Simulation summary

Crystal & System & Functional & Combined contribution of all carbon atoms to the net spin magnetisation [electrons] & Combined contribution of all oxygen atoms to the net spin magnetisation [electrons] & Combined contribution of all silicon atoms to the net spin magnetisation [electrons] \\
\hline
4H-SiC & O_i–V_Si, polytype: 4H, defect charge: -1, total spin: 1/2, Si site: hexagonal, approx. defect point group: Cs & PBEsol on HSE06 geometries & 0.85 & 0.05 & 0.10 \\